First-principles data

molybdenum mononitride (MoN) (space group Pnma), S interstitial (S_i), ground-state site, kick-out geometry with S on the N site, S neighbors: 6 Mo and 7 N, matrix N shifted off-lattice
functional: r2SCAN
energy quantum of the softest of the three localised sulfur vibrations with the host held fixed: 50 meV
second-lowest of the three local vibrational mode energies of S (host atoms fixed): 54 meV
highest vibrational mode energy ħω of S (host atoms fixed): 56 meV

monoclinic zirconium oxide, F–Sc defect pair (F_O–Sc_Zr), most stable configuration of each charge state
functional: DD-r2SCAN
remark: the supercell may bias an open shell's anisotropy; not checked against measurements
lowest diagonal component of the elastic dipole tensor in its principal axes, for charge state +1 and a Fermi level at the valence band edge (positive if it swells the crystal): -1.6 eV
P2 (principal elastic dipole components ordered P1 ≤ P2 ≤ P3, positive = expansive), q = +1, EF = E_VBM: 0.0 eV
maximum eigenvalue of the elastic dipole tensor Pij for q = +1 and EF = E_VBM (positive = expansive): 0.7 eV

(110) face of bare tantalum, ordered monolayer of the carboxylic acid C12H24O2 (R-COOH → RCOO* + ½ H2, R = undecyl), coverage 4.35 molecules nm⁻², 1 per surface cell
functional: r2SCAN+rVV10 on rev-vdW-DF2 geometries
remark: this kind of calculation missed its lab check; such changes were mostly too negative; a carboxylate has bent over, and binds through its carbon too
work function change upon coating: -1.71 eV

amorphous In-Ga-Zn oxide (In:Ga:Zn = 2:1:2), O atom (bonded to 2 In and 1 Ga; 3.81 Å from the defect) at interstitial H (charge -1; as a hydroxyl; nearest metals Zn at 2.6 Å, Zn at 2.7 Å, In at 2.7 Å, Ga at 3.0 Å and Zn at 3.2 Å)
functional: HSE06 on r2SCAN geometries
remark: such values missed their lab check; a learned potential made the glass; it may ionize in a larger cell; metals trap two of the electrons, and in HSE06 such forms are almost never as stable as charge +1; includes a lasting rearrangement of the glass
electric quadrupole coupling constant C_Q of the O-17 nucleus: 4.65 MHz

the reaction Ir(acac)3* → Ir(CH3C(O)CC(CH3)O)(acac)2* + H* on Ir(111) precovered with 3.7 CO per nm², 1.61 nm² cell, acac: acetylacetonate
functional: harmonic transition-state theory on r2SCAN+rVV10//rev-vdW-DF2
remark: the same calculation in rev-vdW-DF2 missed its lab check on clean surfaces' barriers; may be too fast, as any rise to the separated fragments isn't counted
log10 k_fwd (s⁻¹) at 200 °C: 8.4
log10 k_fwd (s⁻¹) at 300 °C: 9.3
log10 k_fwd (s⁻¹) at 400 °C: 9.9

an extra Pt atom in amorphous Ni50Zr50, relaxed from the largest voids, mean over sites
functional: r2SCAN
remark: a learned potential made the glass
atoms-in-molecules (AIM) charge on Pt in its relaxed site: -1.73 e
Bader atomic volume of Pt in the relaxed resting position: 24.0 Å³
atomic magnetic moment of Pt at a local energy minimum: 0 μ_B
minimum interatomic distance to Pt at its resting site: 2.59 Å

InGaZnO4 (amorphous, quench rate = 270 K/ps), O atom (neighbours Zn at 1.89 Å (which has 4 O), Zn at 1.90 Å (4 O), Zn at 1.99 Å (4 O), Zn at 2.10 Å (5 O)), defect-free quenched configuration #6, spectral broadening 1 eV, measured ZnO peak used as the energy calibration standard
functional: r2SCAN with half a core hole
remark: such values missed their lab check; a learned potential made the glass
O K-edge absorption onset at a cross section of 0.25 Mb: 532.14 eV
intensity-weighted mean energy of the O K-edge absorption (528–548 eV): 539.22 eV
oxygen K-edge absorption peak energy (1st of 4 peaks): 533.6 eV
position of the 2nd of 4 oxygen K-edge absorption peaks: 536.0 eV
energy of the 3rd of 4 peaks in the O K-edge XAS spectrum: 538.3 eV
oxygen K-edge absorption peak energy (4th of 4 peaks): 543.2 eV

rhombohedral InGaZnO4 (R3m) with Sc substituting for 11.1% of the In (1.4×10²¹ dopants per cm³), crystalline, separate Ga and Zn layers, periodic dopants (q = 0), undoped r2SCAN cell, w/o SOC
functional: LAK on r2SCAN geometries
remark: not checked against measurements
mean energy of the Sc d level in the conduction band relative to the VBM: 5.16 eV
conduction-band Sc d-level bottom (VBM set to zero): 4.85 eV
upper edge of the Sc d level in the conduction band relative to the VBM: 5.62 eV
Sc d-level occupancy (level in the CB): 0.0 %
Sc contribution to the Sc d-derived level in the conduction band: 65 %

ordered GeSe0.75S0.25 (space group P-1), P substituting for S (P_S), alloy with an ordered atomic arrangement
functional: r2SCAN+rVV10 with HSE06 band edges + a hydrogenic model with r2SCAN's band mass
remark: this method missed its lab check
(0/-1) thermodynamic transition level above the valence band edge: 0.04 eV
(0/-1) thermodynamic transition level below the conduction band edge: 1.41 eV

amorphous In-Ga-Zn oxide (In:Ga:Zn = 1:1:4), O atom (bonded to 1 Ga and 3 Zn; 2.89 Å from the defect) at interstitial H (charge -1; as a hydroxyl; nearest metals Zn at 2.5 Å, Zn at 2.7 Å, Zn at 2.8 Å, Zn at 2.8 Å and Ga at 3.0 Å)
functional: r2SCAN
remark: such values missed their lab check; a learned potential made the glass; metals trap two of the electrons, and in HSE06 such forms are almost never as stable as charge +1
electric quadrupole coupling constant C_Q of the O-17 nucleus: -2.35 MHz
quadrupolar asymmetry parameter ηQ: 0.89

unsupported (001) nanosheet comprising 6 cationic layers of antipolar Pbca-HfO2, bare surfaces, (hkl) referred to 10.0 × 5.2 × 5.0 Å, 1 Ti-for-Hf substitution per 52 Å² cell, dopants in the outermost cation layer
functional: PBEsol on r2SCAN+rVV10 geometries
remark: not checked against measurements
solution energy relative to rutile TiO2 and monoclinic HfO2: -0.695 eV per Ti
change in vacuum-level discontinuity on dopant incorporation (surface near the dopants minus remote surface): -0.49 eV

amorphous ternary oxide containing gallium and zinc in a mole ratio of 2 to 1, O atom (neighbours Ga at 1.86 Å (which has 4 O), Zn at 1.95 Å (3 O), Zn at 2.10 Å (4 O), Zn at 2.13 Å (4 O); 2.48 Å from the defect) at an O vacancy holding one H (charge +1; as H on metal; the missing O was bonded to 2 Ga and 1 Zn; nearest metals Zn at 1.9 Å, Ga at 2.0 Å, Ga at 2.5 Å, Ga at 3.1 Å and Ga at 3.2 Å)
functional: LAK on r2SCAN geometries
remark: such values missed their lab check; a learned potential made the glass
electric quadrupole coupling constant C_Q of the O-17 nucleus: -2.75 MHz
quadrupolar asymmetry parameter ηQ: 0.62

Ru at the Cu(111)/Ta-terminated rock-salt TaN(111) coincidence interface, solute coverage 1 atom per 0.72 nm², 13:9 coincidence cell, 13.9° rotation, TaN strained -2.3% and -2.3%
functional: RPBE
remark: the same calculation in r2SCAN missed its lab check; an idealized interface, with no sites tried inside the TaN; the partner has distorted; the conductor would break within itself first
Rice-Wang ΔW_sep per solute, solute retained on the cleaved Cu surface (< 0 embrittling): 0.88 eV

normal Hf-O bond in the near-interface region of HfO2 on Si(001), 1.7 Å into the amorphous HfO2 from interface 1, the upper (001) face of Si against HfO2, total charge 0, reaction: among the atoms of Hf-O + H2O, a step that breaks Si-O, Hf-O and O-H and forms Si-O, Si-O and O-H
functional: RPBE
remark: one path at one site in one model; not checked against measurements
energy of the reaction-path starting point relative to the neutral site and H2O at infinite separation: 0.99 eV
final-state energy, EFS, with the bare neutral site and H2O in the gas phase as the energy zero: 2.32 eV

a parallel bilayer of boron phosphide in Ab Bc stacking, sites lettered from the bottom, anions in capitals
functional: optB86b-vdW
remark: not checked against measurements
interlayer gap Δz between the interfacial atomic planes: 3.613 Å
out-of-plane potential difference (top minus bottom, in vacuum): 157.4 mV
rigid-layer shear mode frequency: 32.2 1/cm
LB mode frequency (rigid-layer approximation): 70.9 1/cm
⟨φ⟩_top − ⟨φ⟩_bottom (layer averages of the electrostatic potential at the atoms): 156.6 mV

α-gallium(III) nitride, Mn–F defect pair (Mn_Ga–F_i), charge 0, spin 3/2, about Cs symmetry, nucleus: Ga with 4 N at 1.95 to 2.05 Å and 1 F at 2.04 Å, 3.15 Å from the atom with the most spin, mean of 2 alike
functional: r2SCAN on HSE06 geometries
remark: the isotropic part lacks core polarization; in a test radical the isotropic part was over 25% off the all-electron value
gallium-69 contact hyperfine constant: 14.9 MHz
Ga-69 dipolar hyperfine constant A_dip (A∥ = A_iso + 2A_dip): 1.54 MHz